Relaxed structures from a DFT study of an O vacancy near the interface of Al2O3 on As-terminated GaAs(001)

They can include metastable forms and reference structures, such as a clean host or a free molecule. Learned potentials proposed many of the starting structures, and made any amorphous part.

A periodic cell (Al56As56Ga48H4O77), relaxed in r2SCAN:
241
Lattice="11.3358 0 0 0 11.3358 0 -0.0883 -0.3394 31.3893" pbc="T T T"
As 9.628 3.468 0.06
As 3.643 3.536 0.267
As 1.133 6.537 0.278
As 7.538 7.303 0.321
As 0.878 0.405 0.381
H 0.065 5.479 0.504
As 10.326 10.027 0.554
As 4.858 10.151 0.74
As 6.566 0.587 0.926
Ga 8.574 5.277 1.409
Ga 11.164 2.513 1.636
Ga 2.706 5.269 1.704
Ga 5.379 2.677 1.761
Ga 0.036 8.066 1.819
Ga 5.895 8.173 1.884
Ga 2.756 11.016 1.891
Ga 8.576 10.936 2.087
As 7.073 3.965 3.017
As 4.236 6.734 3.063
As 9.84 6.673 3.129
As 1.318 3.844 3.164
As 4.124 1.161 3.291
As 9.938 1.153 3.308
As 1.44 9.48 3.258
As 7.144 9.531 3.46
Ga 5.648 5.318 4.511
Ga 8.408 2.562 4.59
Ga 11.269 5.286 4.57
Ga 2.864 8.064 4.629
Ga 0.002 10.959 4.648
Ga 2.711 2.534 4.695
Ga 8.547 8.032 4.727
Ga 5.603 11.03 4.672
As 7.048 1.107 6.04
As 4.225 3.938 6.013
As 9.852 3.915 6.042
As 1.392 6.672 6.013
As 4.212 9.551 6.048
As 1.373 1.043 6.093
As 7.028 6.67 6.058
As 9.941 9.526 6.071
Ga 8.477 10.972 7.431
Ga 5.617 2.509 7.45
Ga 11.262 2.466 7.459
Ga 2.804 5.304 7.469
Ga 8.449 5.288 7.492
Ga 0.017 8.102 7.467
Ga 5.64 8.14 7.455
Ga 2.803 10.96 7.493
As 9.87 1.039 8.882
As 4.23 1.068 8.876
As 1.371 3.871 8.868
As 7.035 3.879 8.904
As 4.214 6.738 8.879
As 9.895 6.707 8.877
As 1.398 9.522 8.9
As 7.065 9.557 8.861
Ga 8.45 2.445 10.305
Ga 2.791 2.466 10.297
Ga 5.63 5.33 10.295
Ga 11.282 5.266 10.305
Ga 2.815 8.131 10.335
Ga 8.478 8.129 10.284
Ga 11.285 10.929 10.287
Ga 5.666 10.994 10.285
As 1.377 1.004 11.677
As 4.215 3.917 11.694
As 9.841 3.859 11.731
As 1.371 6.683 11.71
As 7.076 6.714 11.721
As 9.859 9.532 11.73
As 4.261 9.579 11.702
As 7.076 1.037 11.757
Ga 11.244 2.365 13.076
Ga 5.667 2.537 13.097
Ga 11.255 8.064 13.113
Ga 5.703 8.187 13.109
Ga 2.834 10.982 13.119
Ga 2.783 5.286 13.151
Ga 8.432 5.274 13.199
Ga 8.479 10.939 13.211
As 1.335 3.754 14.44
As 1.375 9.504 14.439
As 4.228 1.177 14.477
As 4.261 6.798 14.486
As 9.91 0.996 14.625
As 9.865 6.675 14.606
As 7.004 3.877 14.663
As 7.043 9.545 14.667
Ga 11.199 5.037 15.897
Ga 2.796 8.17 15.907
Ga 5.612 11.134 15.916
Ga 2.775 2.497 15.992
Ga 5.44 5.296 16.009
Ga 0.087 10.897 15.982
Ga 8.502 2.44 16.061
Ga 8.521 8.142 16.108
As 1.883 6.079 17.006
As 3.686 10.176 17.18
As 10.379 9.146 17.325
As 1.844 0.614 17.412
As 3.659 4.351 17.439
As 7.033 1.017 17.515
As 10.091 3.585 17.482
As 6.987 6.676 17.47
H 6.004 2.129 17.733
H 1.435 6.358 18.424
Al 8.632 5.198 18.541
Al 9.991 10.228 19.363
Al 4.24 10.267 19.53
O 9.621 6.136 19.624
Al 6.44 7.414 19.712
O 8.332 10.196 20.004
O 5.295 0.333 20.087
O 8.161 4.319 20.102
O 5.14 8.78 20.068
O 2.755 2.149 20.237
O 2.44 7.637 20.19
O 2.546 10.438 20.165
Al 7.207 0.16 20.312
Al 1.586 0.723 20.342
O 5.455 3.303 20.415
O 0.065 7.649 20.418
Al 1.249 9.041 20.363
O 5.213 6.27 20.478
O 8.212 1.618 20.563
Al 4.444 1.854 20.57
O 0.279 2 20.551
O 0.298 4.728 20.613
Al 1.279 6.252 20.709
Al 7.212 3.097 20.814
O 2.765 4.882 20.791
Al 4.048 7.557 20.765
O 7.793 7.773 20.759
Al 1.541 3.458 20.908
Al 9.84 4.764 20.868
Al 9.668 7.382 20.909
Al 4.513 4.752 21.117
Al 9.999 1.667 21.23
Al 7.886 9.232 21.817
O 9.689 3.263 22.022
O 9.643 8.918 22.039
O 7.223 10.911 22.107
O 1.806 0.706 22.224
O 9.664 6.019 22.152
O 1.171 9.253 22.163
O 4.416 1.716 22.334
O 10.216 0.38 22.408
Al 10.942 10.092 22.434
O 1.34 6.504 22.535
O 3.831 7.739 22.494
O 7.004 2.953 22.591
O 4.807 4.531 22.839
O 1.484 3.518 22.859
O 4.172 10.274 22.94
Al 3.408 0.414 23.002
Al 2.123 8.024 23.003
O 6.727 8.536 23.156
Al 4.993 8.854 23.278
Al 5.436 2.663 23.424
Al 8.581 3.075 23.386
Al 1.359 1.866 23.521
Al 1.344 5.149 23.649
Al 7.515 0.224 23.742
Al 9.548 5.937 23.876
O 8.667 1.539 24.164
O 11.179 10.311 24.218
O 6.027 0.955 24.355
O 8.523 4.503 24.375
O 8.797 7.416 24.438
O 2.736 1.162 24.471
Al 10.058 0.42 24.554
O -0.018 1.804 24.576
Al 4.604 5.083 24.579
O 11.121 5.402 24.617
O 2.778 5.636 24.595
O 8.669 10.421 24.551
O 2.109 8.564 24.677
Al 6.788 7.677 24.809
O 4.967 3.348 24.947
O 6.314 5.947 25.004
O 4.996 8.286 24.954
Al 9.155 8.901 25.346
Al 0.807 9.553 25.432
Al 7.522 4.902 25.833
Al 3.543 9.006 25.802
O 4.235 10.625 25.936
Al 5.611 0.387 25.984
Al 2.85 0.588 26.168
O 7.614 8.522 26.264
O 10.756 8.761 26.309
Al 0 2.024 26.357
Al 10.842 5.138 26.432
Al 2.741 6.046 26.381
O 1.874 10.436 26.436
O 10.309 0.555 26.491
O 4.17 5.068 26.489
O 9.016 5.646 26.606
Al 4.745 3.411 26.723
O 4.466 1.54 26.826
O 1.719 1.929 26.803
O 6.986 0.063 26.917
O 10.631 3.496 26.931
O 6.575 3.849 26.958
O 1.135 5.645 26.964
O 3.179 7.704 26.963
Al 7.728 8.41 27.993
Al 11.127 8.702 28.124
Al 10.339 0.349 28.265
O 3.774 3.173 28.418
Al 8.855 5.668 28.387
O 7.436 6.745 28.494
Al 6.947 0.15 28.634
Al 1.728 2.387 28.556
O 9.417 8.616 28.628
Al 4.45 1.415 28.736
O 11.209 1.804 28.725
Al 6.831 3.583 28.731
O 10.557 5.527 28.72
O 1.055 7.641 28.693
O 0.189 10.365 28.673
Al 2.973 7.726 28.761
O 8.503 4.028 28.87
Al 1.052 5.759 28.905
O 5.146 -0.223 28.99
O 6.248 1.942 28.98
O 8.81 0.037 29.097
O 2.663 0.914 29.055
Al 10.552 3.566 29.095
O 1.078 3.918 29.15
O 2.922 5.914 29.067
O 7.119 9.551 29.22
O 4.855 7.805 29.288
O 5.677 4.87 29.392
O 2.953 9.449 29.37
Al 1.759 10.767 29.543
Al 3.917 4.506 29.63
Al 6.117 6.58 29.741
Al 4.768 9.563 29.737
Al 8.812 9.757 29.951
H 6.857 0.412 30.858

A periodic cell (Al56As56Ga48H4O77, charge +1, net moment 1 μB), relaxed in r2SCAN:
241
Lattice="11.3358 0 0 0 11.3358 0 -0.0883 -0.3394 31.3893" pbc="T T T"
As 9.61 3.444 0.034
As 3.627 3.498 0.254
As 1.104 6.501 0.256
As 7.531 7.29 0.296
As 0.863 0.385 0.37
H 0.04 5.446 0.508
As 10.316 10.005 0.538
As 4.848 10.134 0.726
As 6.559 0.567 0.909
Ga 8.566 5.26 1.391
Ga 11.152 2.498 1.617
Ga 5.375 2.655 1.749
Ga 2.697 5.246 1.683
Ga 0.029 8.047 1.802
Ga 5.891 8.158 1.871
Ga 2.751 10.998 1.88
Ga 8.571 10.918 2.075
As 7.069 3.947 3.001
As 4.232 6.713 3.044
As 1.312 3.825 3.15
As 9.836 6.654 3.114
As 1.437 9.46 3.242
As 4.122 1.142 3.28
As 9.935 1.136 3.293
As 7.141 9.513 3.448
Ga 5.647 5.302 4.497
Ga 8.409 2.547 4.578
Ga 11.268 5.271 4.557
Ga 2.865 8.047 4.614
Ga 0.003 10.943 4.634
Ga 2.711 2.519 4.682
Ga 8.548 8.016 4.714
Ga 5.603 11.014 4.661
As 7.052 1.091 6.03
As 4.229 3.921 6.002
As 9.856 3.899 6.033
As 1.395 6.655 6.003
As 7.031 6.653 6.048
As 4.215 9.533 6.037
As 1.376 1.026 6.082
As 9.945 9.51 6.06
Ga 5.624 2.495 7.44
Ga 11.269 2.452 7.448
Ga 5.647 8.127 7.444
Ga 8.485 10.958 7.419
Ga 2.811 5.29 7.457
Ga 8.457 5.276 7.483
Ga 0.025 8.088 7.457
Ga 2.81 10.946 7.482
As 9.88 1.024 8.873
As 4.24 1.052 8.871
As 1.382 3.856 8.861
As 7.045 3.865 8.898
As 4.224 6.723 8.871
As 9.905 6.696 8.874
As 1.41 9.507 8.895
As 7.075 9.543 8.854
Ga 8.463 2.432 10.294
Ga 2.805 2.454 10.29
Ga 5.643 5.319 10.285
Ga 11.298 5.253 10.295
Ga 2.833 8.118 10.328
Ga 8.49 8.122 10.278
Ga 11.299 10.918 10.275
Ga 5.681 10.981 10.278
As 1.393 0.989 11.675
As 9.858 3.843 11.726
As 4.235 3.905 11.693
As 1.391 6.668 11.707
As 7.091 6.701 11.72
As 9.871 9.53 11.731
As 4.285 9.562 11.704
As 7.091 1.028 11.757
Ga 11.262 2.351 13.07
Ga 5.689 2.531 13.095
Ga 2.807 5.274 13.147
Ga 11.273 8.055 13.094
Ga 5.729 8.175 13.115
Ga 2.859 10.971 13.107
Ga 8.449 5.258 13.184
Ga 8.498 10.942 13.214
As 1.361 3.734 14.436
As 1.395 9.491 14.426
As 4.25 1.167 14.477
As 4.29 6.782 14.5
As 9.921 1.007 14.646
As 9.889 6.658 14.589
As 7.035 3.865 14.673
As 7.08 9.537 14.683
Ga 11.234 5.033 15.874
Ga 2.814 8.159 15.898
Ga 5.64 11.128 15.91
Ga 2.799 2.483 15.99
Ga 5.477 5.275 16.015
Ga 0.116 10.903 15.957
Ga 8.537 2.467 16.1
Ga 8.58 8.13 16.101
As 1.914 6.053 17.005
As 3.693 10.176 17.154
As 10.533 9.051 17.291
As 1.852 0.596 17.411
As 3.691 4.329 17.443
As 7.048 1.02 17.529
As 10.136 3.632 17.52
As 7.045 6.678 17.497
H 6.016 2.124 17.755
H 1.401 6.26 18.419
Al 8.751 5.296 18.594
Al 9.922 9.875 19.38
Al 4.256 10.291 19.482
O 9.786 6.239 19.732
Al 6.343 7.411 19.682
O 5.047 8.752 20.008
O 8.31 10.186 19.998
O 5.297 0.336 20.065
Al 7.22 0.201 20.242
O 2.712 2.021 20.244
O 8.215 4.417 20.157
O 2.222 7.511 20.193
O 2.597 10.363 20.177
Al 1.48 0.598 20.347
Al 1.283 9.122 20.337
O 5.474 3.288 20.4
O 5.096 6.272 20.421
O 0.024 10.534 20.353
O 8.232 1.66 20.527
Al 4.429 1.839 20.555
O 0.232 1.946 20.56
O 0.326 4.629 20.605
Al 3.925 7.567 20.695
Al 7.243 3.14 20.801
O 2.811 4.703 20.788
Al 1.511 5.926 20.75
O 7.638 7.771 20.82
Al 1.512 3.276 20.925
Al 9.889 4.776 20.948
Al 9.409 7.387 21.026
Al 4.561 4.721 21.119
Al 9.958 1.687 21.263
Al 7.786 9.279 21.857
O 9.563 8.93 22.034
O 9.688 3.279 22.068
O 1.026 9.017 22.099
O 7.194 10.965 22.075
O 1.743 0.617 22.238
O 9.643 6.035 22.216
O 4.379 1.725 22.321
Al 10.928 10.125 22.337
O 10.126 0.389 22.423
O 3.729 7.724 22.425
O 1.284 6.358 22.48
O 6.996 2.939 22.574
O 4.826 4.555 22.833
O 1.449 3.44 22.861
O 4.141 10.263 22.874
Al 3.386 0.401 22.98
Al 2.032 7.892 23.003
O 6.646 8.573 23.175
Al 4.894 8.823 23.263
Al 5.432 2.624 23.428
Al 8.551 3.069 23.415
Al 1.318 1.791 23.543
Al 7.489 0.234 23.73
Al 1.281 5.056 23.691
Al 9.497 5.926 23.955
O 11.183 10.316 24.139
O 8.629 1.538 24.193
O 5.995 0.953 24.341
O 8.458 4.498 24.384
O 8.729 7.42 24.43
Al 10.029 0.396 24.52
O 2.719 1.127 24.459
O 8.634 10.405 24.518
O -0.059 1.784 24.584
Al 4.577 5.071 24.574
O 11.078 5.369 24.648
O 2.732 5.62 24.563
O 2.022 8.489 24.643
Al 6.695 7.684 24.823
O 4.929 3.332 24.928
O 4.881 8.24 24.924
O 6.264 5.947 25.01
Al 9.082 8.896 25.346
Al 0.746 9.523 25.379
Al 7.463 4.896 25.845
Al 3.441 9.018 25.804
O 4.234 10.603 25.905
Al 5.594 0.375 25.98
Al 2.841 0.554 26.156
O 7.536 8.527 26.258
O 10.7 8.758 26.276
Al -0.043 1.978 26.376
Al 2.71 6.037 26.363
O 1.9 10.345 26.36
O 10.288 0.489 26.468
O 4.129 5.048 26.462
Al 10.805 5.12 26.5
O 8.964 5.639 26.588
Al 4.703 3.391 26.712
O 4.438 1.519 26.813
O 1.69 1.875 26.783
O 6.975 0.061 26.906
O 10.579 3.458 26.929
O 6.525 3.83 26.954
O 1.126 5.602 26.951
O 3.135 7.688 26.952
Al 7.679 8.393 27.988
Al 11.093 8.671 28.103
Al 10.311 0.297 28.248
O 3.729 3.151 28.401
Al 8.811 5.658 28.376
Al 1.715 2.36 28.535
O 7.388 6.725 28.472
Al 6.922 0.13 28.628
O 10.534 5.509 28.621
O 9.379 8.589 28.604
O 0.18 10.33 28.639
Al 4.422 1.391 28.733
O 11.183 1.761 28.674
Al 6.794 3.563 28.729
O 1.021 7.61 28.673
Al 2.944 7.702 28.753
O 8.466 4.018 28.856
Al 1.032 5.73 28.9
O 5.119 -0.248 28.965
O 2.639 0.882 29.034
O 6.216 1.921 28.973
O 8.786 -0.001 29.088
Al 10.516 3.518 29.056
O 1.037 3.884 29.124
O 2.896 5.889 29.062
O 7.082 9.531 29.215
O 4.824 7.781 29.274
O 5.642 4.848 29.385
O 2.927 9.424 29.358
Al 1.733 10.739 29.544
Al 3.885 4.478 29.627
Al 6.082 6.558 29.736
Al 4.745 9.54 29.724
Al 8.778 9.72 29.952
H 6.848 0.393 30.839

A periodic cell (Al56As56Ga48H4O77, charge +2), relaxed in r2SCAN:
241
Lattice="11.3358 0 0 0 11.3358 0 -0.0883 -0.3394 31.3893" pbc="T T T"
As 9.601 3.436 0.027
As 1.093 6.487 0.25
As 3.624 3.482 0.251
As 7.536 7.297 0.288
As 0.863 0.386 0.367
H 0.032 5.434 0.515
As 10.319 10.004 0.536
As 4.849 10.135 0.721
As 6.561 0.565 0.904
Ga 8.565 5.263 1.388
Ga 11.151 2.495 1.612
Ga 5.377 2.651 1.749
Ga 2.697 5.239 1.677
Ga 0.029 8.046 1.797
Ga 5.891 8.159 1.867
Ga 2.753 10.997 1.879
Ga 8.572 10.917 2.074
As 7.071 3.947 2.999
As 4.233 6.71 3.038
As 1.311 3.823 3.146
As 9.838 6.652 3.112
As 1.438 9.457 3.239
As 4.124 1.139 3.28
As 9.936 1.135 3.292
As 7.142 9.512 3.446
Ga 5.649 5.302 4.495
Ga 8.412 2.547 4.577
Ga 11.271 5.27 4.556
Ga 2.867 8.045 4.611
Ga 0.005 10.942 4.632
Ga 2.712 2.517 4.68
Ga 8.549 8.015 4.712
Ga 5.606 11.012 4.661
As 7.054 1.09 6.032
As 4.23 3.92 6.003
As 9.858 3.9 6.035
As 1.397 6.654 6.003
As 7.033 6.652 6.049
As 4.216 9.531 6.038
As 1.378 1.026 6.083
As 9.946 9.508 6.061
Ga 5.627 2.494 7.44
Ga 11.272 2.452 7.448
Ga 5.65 8.126 7.443
Ga 8.487 10.957 7.419
Ga 2.814 5.29 7.456
Ga 8.46 5.277 7.484
Ga 0.027 8.087 7.456
Ga 2.813 10.946 7.481
As 9.882 1.025 8.877
As 4.243 1.051 8.877
As 1.386 3.855 8.867
As 7.048 3.865 8.901
As 4.227 6.723 8.875
As 9.909 6.696 8.882
As 1.411 9.508 8.897
As 7.077 9.543 8.859
Ga 8.466 2.433 10.294
Ga 2.81 2.454 10.293
Ga 5.648 5.32 10.284
Ga 11.302 5.251 10.299
Ga 2.834 8.119 10.325
Ga 8.494 8.125 10.281
Ga 11.302 10.92 10.275
Ga 5.684 10.981 10.281
As 1.396 0.989 11.684
As 9.865 3.835 11.737
As 4.24 3.908 11.7
As 1.395 6.671 11.715
As 7.095 6.702 11.726
As 9.875 9.539 11.741
As 4.283 9.562 11.711
As 7.096 1.03 11.765
Ga 11.268 2.344 13.084
Ga 5.695 2.533 13.098
Ga 2.812 5.276 13.148
Ga 11.275 8.06 13.094
Ga 5.727 8.174 13.112
Ga 2.86 10.971 13.113
Ga 8.456 5.256 13.18
Ga 8.507 10.955 13.222
As 1.364 3.74 14.447
As 1.4 9.486 14.448
As 4.249 1.172 14.486
As 4.299 6.776 14.515
As 9.895 6.659 14.591
As 9.933 1.006 14.685
As 7.051 3.862 14.68
As 7.074 9.547 14.678
Ga 11.25 5.048 15.883
Ga 2.828 8.153 15.91
Ga 5.646 11.142 15.91
Ga 2.809 2.497 15.994
Ga 5.491 5.259 16.015
Ga 0.123 10.882 15.986
Ga 8.561 2.497 16.123
Ga 8.553 8.127 16.071
As 1.941 6.039 17.038
As 3.693 10.187 17.159
As 10.508 8.986 17.306
As 1.852 0.604 17.436
As 7.069 1.026 17.529
As 3.716 4.316 17.46
As 7.064 6.678 17.503
As 10.153 3.684 17.56
H 6.048 2.132 17.789
H 1.413 6.194 18.464
Al 8.81 5.383 18.641
Al 9.829 10.029 19.24
Al 4.295 10.338 19.46
Al 6.285 7.429 19.639
O 9.814 6.353 19.85
O 5.016 8.777 19.992
O 8.26 10.181 19.985
O 5.316 0.382 20.055
Al 7.213 0.244 20.227
O 2.75 2.103 20.232
O 8.258 4.468 20.187
O 2.169 7.575 20.178
O 2.652 10.457 20.198
Al 1.562 0.693 20.285
O -0.028 10.334 20.274
O 5.501 3.337 20.398
O 5.047 6.296 20.377
Al 1.406 9.228 20.394
O 8.243 1.691 20.5
O 0.248 1.946 20.524
Al 4.462 1.889 20.552
O 0.319 4.639 20.605
Al 1.494 5.948 20.734
Al 3.893 7.59 20.677
Al 7.267 3.18 20.803
O 2.803 4.749 20.794
Al 1.523 3.309 20.94
O 7.516 7.762 20.855
Al 9.911 4.755 21.004
Al 4.558 4.754 21.118
Al 9.972 1.681 21.238
Al 9.181 7.26 21.204
Al 7.745 9.312 21.826
O 9.535 8.856 21.941
O 9.716 3.248 22.081
O 1.018 9.001 22.096
O 7.191 10.996 22.057
O 1.763 0.654 22.192
O 10.12 0.328 22.316
O 4.399 1.746 22.312
O 9.557 5.939 22.314
Al 10.882 10.065 22.306
O 3.703 7.738 22.406
O 1.24 6.362 22.467
O 7.014 2.946 22.57
O 4.836 4.595 22.824
O 4.144 10.276 22.835
O 1.438 3.449 22.86
Al 3.397 0.42 22.957
Al 2.019 7.868 23.022
O 6.637 8.613 23.184
Al 4.878 8.835 23.258
Al 5.457 2.617 23.436
Al 8.566 3.045 23.424
Al 1.316 1.789 23.532
Al 7.486 0.218 23.73
Al 1.267 5.064 23.7
Al 9.468 5.885 24.069
O 11.154 10.283 24.108
O 8.652 1.499 24.162
O 6.003 0.959 24.339
O 2.72 1.126 24.436
O 8.44 4.442 24.43
O 8.721 7.425 24.418
O 2.724 5.653 24.542
O 8.629 10.381 24.502
Al 10.026 0.362 24.556
O -0.061 1.746 24.571
Al 4.578 5.083 24.566
O 2.006 8.488 24.644
O 11.08 5.361 24.676
Al 6.675 7.694 24.828
O 4.931 3.341 24.917
O 4.857 8.236 24.91
O 6.265 5.953 25.01
Al 9.07 8.883 25.359
Al 0.729 9.523 25.373
Al 3.426 9.028 25.808
Al 7.436 4.882 25.865
O 4.233 10.607 25.883
Al 5.593 0.378 25.982
Al 2.841 0.562 26.141
O 7.521 8.525 26.26
O 10.691 8.755 26.276
O 1.895 10.353 26.333
Al -0.046 1.966 26.377
O 4.122 5.052 26.439
Al 2.71 6.049 26.358
O 10.289 0.465 26.459
Al 10.817 5.115 26.547
O 8.955 5.65 26.564
Al 4.689 3.394 26.708
O 4.433 1.522 26.802
O 1.692 1.881 26.763
O 6.979 0.064 26.898
O 10.563 3.444 26.912
O 6.503 3.823 26.965
O 1.146 5.589 26.956
O 3.132 7.695 26.952
Al 7.667 8.389 27.992
Al 11.087 8.661 28.112
Al 10.308 0.28 28.249
O 3.718 3.154 28.392
Al 8.804 5.662 28.361
Al 1.721 2.364 28.521
O 7.375 6.718 28.46
Al 6.919 0.125 28.625
O 11.182 1.75 28.644
O 10.534 5.512 28.57
O 9.37 8.581 28.602
O 0.182 10.321 28.632
Al 4.418 1.388 28.732
Al 6.787 3.56 28.741
O 1.02 7.603 28.672
O 8.462 4.022 28.839
Al 2.945 7.699 28.757
O 5.113 -0.253 28.946
Al 1.038 5.725 28.912
O 2.634 0.88 29.018
O 6.209 1.916 28.972
O 8.783 -0.011 29.084
Al 10.507 3.497 29.058
O 1.022 3.876 29.118
O 2.899 5.886 29.068
O 7.073 9.53 29.214
O 4.823 7.78 29.27
O 5.638 4.844 29.391
O 2.925 9.424 29.354
Al 1.733 10.738 29.544
Al 3.883 4.472 29.635
Al 6.078 6.555 29.738
Al 4.745 9.54 29.721
Al 8.768 9.711 29.96
H 6.848 0.392 30.833

A periodic cell (Al56As56Ga48H4O77), relaxed in r2SCAN:
241
Lattice="11.3358 0 0 0 11.3358 0 -0.0883 -0.3394 31.3893" pbc="T T T"
As 9.616 3.453 0.043
As 3.626 3.515 0.259
As 1.114 6.519 0.262
As 7.527 7.291 0.301
As 0.861 0.389 0.371
H 0.048 5.462 0.501
As 10.313 10.009 0.542
As 4.847 10.139 0.729
As 6.556 0.575 0.911
Ga 8.566 5.266 1.393
Ga 11.153 2.506 1.621
Ga 5.371 2.665 1.747
Ga 2.696 5.258 1.688
Ga 0.028 8.054 1.806
Ga 5.889 8.163 1.872
Ga 2.747 11.005 1.878
Ga 8.568 10.926 2.074
As 7.065 3.956 3
As 4.23 6.724 3.046
As 9.832 6.663 3.115
As 1.31 3.835 3.151
As 1.434 9.469 3.243
As 9.931 1.145 3.293
As 4.117 1.151 3.277
As 7.138 9.522 3.447
Ga 5.644 5.311 4.496
Ga 8.405 2.557 4.575
Ga 11.264 5.28 4.557
Ga 2.861 8.057 4.614
Ga -0.001 10.953 4.632
Ga 2.707 2.528 4.681
Ga 8.544 8.026 4.713
Ga 5.598 11.023 4.658
As 7.045 1.102 6.024
As 4.223 3.933 5.996
As 9.848 3.91 6.028
As 1.389 6.667 5.997
As 7.025 6.664 6.043
As 4.209 9.545 6.034
As 1.37 1.038 6.077
As 9.939 9.522 6.053
Ga 5.617 2.507 7.434
Ga 11.262 2.463 7.444
Ga 5.64 8.138 7.441
Ga 8.478 10.969 7.414
Ga 2.804 5.302 7.452
Ga 8.449 5.287 7.479
Ga 0.018 8.101 7.452
Ga 2.802 10.958 7.479
As 7.067 9.556 8.843
As 9.871 1.036 8.865
As 4.231 1.067 8.86
As 1.373 3.87 8.851
As 7.034 3.877 8.888
As 4.215 6.736 8.863
As 9.896 6.711 8.861
As 1.4 9.52 8.886
Ga 8.453 2.445 10.287
Ga 2.796 2.47 10.282
Ga 5.633 5.332 10.28
Ga 11.289 5.272 10.285
Ga 2.822 8.131 10.322
Ga 8.48 8.133 10.271
Ga 11.289 10.93 10.271
Ga 5.672 10.996 10.267
As 1.384 1.007 11.658
As 7.077 1.043 11.742
As 4.222 3.92 11.682
As 9.844 3.868 11.703
As 1.381 6.681 11.697
As 7.077 6.715 11.706
As 9.861 9.539 11.717
As 4.275 9.579 11.684
Ga 11.25 2.381 13.044
Ga 5.675 2.545 13.09
Ga 2.798 5.289 13.146
Ga 11.264 8.068 13.092
Ga 5.713 8.191 13.102
Ga 2.852 10.987 13.093
Ga 8.436 5.274 13.178
Ga 8.481 10.95 13.199
As 1.347 3.748 14.422
As 1.384 9.521 14.398
As 4.238 1.181 14.466
As 4.275 6.804 14.488
As 9.903 1.038 14.592
As 9.869 6.674 14.577
As 7.013 3.886 14.661
As 7.061 9.546 14.662
Ga 11.208 5.043 15.861
Ga 2.788 8.187 15.882
Ga 0.083 10.939 15.914
Ga 5.625 11.135 15.901
Ga 2.777 2.489 15.988
Ga 5.467 5.31 16.019
Ga 8.513 2.461 16.072
Ga 8.577 8.164 16.099
As 1.879 6.087 16.975
As 3.681 10.186 17.146
As 10.488 9.15 17.231
As 1.833 0.6 17.389
As 3.661 4.358 17.424
As 7.047 1.008 17.515
As 10.118 3.61 17.481
As 7.041 6.689 17.494
H 6.01 2.111 17.74
H 1.381 6.334 18.382
Al 8.725 5.256 18.575
Al 9.977 9.712 19.455
Al 4.224 10.257 19.493
O 9.781 6.165 19.676
Al 6.384 7.397 19.717
O 5.053 8.731 20.013
O 8.348 10.157 20.03
O 5.294 0.296 20.071
O 8.19 4.38 20.138
O 2.709 1.976 20.248
O 2.233 7.475 20.209
O 2.557 10.302 20.169
Al 7.237 0.145 20.273
Al 1.461 0.546 20.379
O 5.464 3.255 20.402
O 5.118 6.252 20.441
Al 1.177 9.042 20.36
O 0.023 10.571 20.404
O 8.226 1.625 20.538
Al 4.426 1.8 20.559
O 0.237 1.933 20.572
O 0.333 4.61 20.606
Al 3.933 7.545 20.699
Al 7.237 3.105 20.796
O 2.816 4.676 20.79
Al 1.512 5.908 20.764
O 7.713 7.749 20.809
Al 1.514 3.252 20.916
Al 9.879 4.784 20.918
Al 9.597 7.465 20.916
Al 4.565 4.698 21.118
Al 9.959 1.669 21.261
Al 7.828 9.233 21.866
O 9.677 3.277 22.049
O 1.042 9.031 22.147
O 7.197 10.927 22.096
O 9.709 6.068 22.166
O 9.564 8.941 22.172
O 1.749 0.602 22.259
O 4.381 1.7 22.329
O 3.746 7.709 22.434
Al 10.926 10.129 22.363
O 10.133 0.413 22.471
O 1.313 6.349 22.494
O 6.993 2.925 22.574
O 4.824 4.529 22.838
O 1.46 3.426 22.865
O 4.139 10.244 22.924
Al 3.385 0.385 22.997
Al 2.048 7.894 23.007
O 6.656 8.535 23.175
Al 4.911 8.803 23.266
Al 5.431 2.613 23.427
Al 8.554 3.068 23.402
Al 1.319 1.782 23.548
Al 7.499 0.226 23.735
Al 1.293 5.04 23.683
Al 9.516 5.937 23.888
O 8.622 1.551 24.211
O 11.204 10.347 24.169
O 5.999 0.94 24.348
O 8.477 4.509 24.362
Al 10.032 0.412 24.519
O 2.719 1.118 24.476
O 8.728 7.389 24.454
O -0.054 1.805 24.597
Al 4.582 5.055 24.576
O 11.082 5.36 24.63
O 2.738 5.593 24.577
O 8.641 10.421 24.554
O 2.039 8.475 24.66
Al 6.715 7.663 24.819
O 4.932 3.318 24.934
O 4.897 8.227 24.934
O 6.267 5.928 25.014
Al 9.093 8.889 25.329
Al 0.762 9.52 25.382
Al 7.485 4.89 25.831
Al 3.46 9 25.803
O 4.238 10.591 25.93
Al 5.6 0.363 25.982
Al 2.843 0.541 26.167
O 7.547 8.521 26.258
O 10.71 8.751 26.273
Al -0.032 1.984 26.378
Al 2.711 6.025 26.367
O 1.902 10.336 26.384
O 10.291 0.511 26.49
O 4.132 5.036 26.476
Al 10.806 5.111 26.46
O 8.98 5.618 26.604
Al 4.714 3.381 26.712
O 4.445 1.511 26.822
O 1.695 1.865 26.804
O 6.975 0.057 26.918
O 6.54 3.825 26.949
O 10.601 3.462 26.953
O 1.114 5.609 26.953
O 3.145 7.675 26.958
Al 7.693 8.392 27.983
Al 11.101 8.678 28.093
Al 10.317 0.311 28.261
O 3.74 3.145 28.41
Al 8.822 5.648 28.385
O 7.405 6.725 28.481
Al 6.928 0.128 28.635
Al 1.716 2.355 28.552
O 9.391 8.594 28.605
O 0.181 10.335 28.649
Al 4.43 1.388 28.734
O 11.192 1.766 28.715
Al 6.799 3.562 28.723
O 10.535 5.503 28.679
O 1.023 7.614 28.673
Al 2.946 7.7 28.752
O 8.468 4.011 28.869
Al 1.029 5.732 28.895
O 5.126 -0.249 28.981
O 6.221 1.921 28.98
O 8.79 0.006 29.1
O 2.647 0.88 29.053
Al 10.532 3.53 29.067
O 1.055 3.889 29.135
O 2.895 5.89 29.063
O 7.093 9.527 29.216
O 4.829 7.78 29.28
O 5.647 4.849 29.382
O 2.93 9.421 29.365
Al 1.736 10.737 29.545
Al 3.889 4.481 29.621
Al 6.091 6.558 29.732
Al 4.746 9.537 29.728
Al 8.788 9.721 29.947
H 6.848 0.398 30.843
